Simulation summary

Compound; Method; Remark; Separation energy [J m-2]
(10-16) symmetric tilt boundary about the [1-210] axis in hexagonal close-packed Zr; r2SCAN; "not checked against measurements; r2SCAN puts another bulk phase lower"; 2.95